Computed values

According to r²SCAN, the Li_{Zn}–H_{i} complex in cubic ZnSe (charge 0, C3v symmetry, local vibrational mode: the highest of 3, mainly a stretch of Se-H) (remark: the cell may be too small) has an anharmonic fundamental wavenumber without mode coupling of 2288 cm^-1, an anharmonic v = 0 → 2 transition wavenumber of 4476 cm^-1, a ν_anh(0→1) with D replacing H of 1648 cm^-1, a hydrogen-to-deuterium ratio of anharmonic vibrational wavenumbers of 1.388 and a percentage change in wavenumber from harmonic to anharmonic of -4.3 %.